DFT results

According to PBE, B substituting for Si (site 4 of 7) in Sn2GeSi7 in Cm (7.14% B) has a lattice constant a of 20.67 Å, a lattice constant b of 3.984 Å, a lattice constant c of 5.639 Å, a mean distance from the doped site to its 4 nearest neighbours of 2.179 Å and a change in volume per atom of -4.425 %.

At the r²SCAN level, the (100) face of GaNbO4 (gallium niobate) in C2/m, #12 (11.9 Å slab) (remark: doubtful: it includes the strain energy of another functional's geometry) shows a surface energy of 1.3 J/m².

According to PBEsol, a (100)-oriented slab of sodium aluminum silicide NaAlSi (~8 Å thick) has a lattice constant a of 4.103 Å, a lattice constant b of 7.297 Å, a mean distance to the nearest neighbour of 2.689 Å and a height between the outermost atoms of 6.177 Å.

At the PBEsol level, the (100) face of intermetallic Ni2Cu3 in C2/m, #12 (3.6 Å slab) shows a density of states within about 0.2 eV of the Fermi level of 1.125 states/eV per atom, a spin polarisation near the Fermi level of -59.25 % and a largest spin moment on one atom of 0.480 μB.

According to mBJ, the point defect Va(Mg) (q = 0) in magnesium zinc oxide Mg3ZnO4 in Pm-3m, #221 (32-site supercell) has a largest spin moment on one atom of 0.187 μB.

According to HSE06@PBE, the (001) surface of BiSeCl in Pnma (7.8 Å film) has an electron affinity of 4.0 eV.

At the PBE level, the point defect Va(C) (q = 0) in Ti4Al2CN in P-3m1, #164 (32-atom supercell, elemental reference states) shows a formation energy of 2.8 eV.

According to r²SCAN, Fe substituting for Ga in In3GaTe4 in I-42m (1 in 4) has a net spin moment of the cell of 5 μB and a largest spin moment on one atom of 3.575 μB.

According to PBEsol, the point defect Al(Ti) in rutile titanium dioxide in P42/mnm, #136 (1-in-8 doping, with +1.2% equibiaxial strain parallel to (001)) has a lattice constant a of 4.649 Å, a lattice constant c of 2.906 Å, a mean distance from the doped site to its 6 nearest neighbours of 1.939 Å and a change in volume per atom of -0.518 %.

According to HSEsol, a 2D form of HfZrSSe2Te has a calculated band gap of 0.7 eV.

According to PBEsol, intermetallic PtNiCuAl3 in I4/mmm, #139 has a density of states within about 0.4 eV of the Fermi level of 0.271 states/eV per atom.

At the HSE06@PBE level, a sheet of Sb4AsTe4Br (remark: doubtful) shows an electron affinity of 4.3 eV.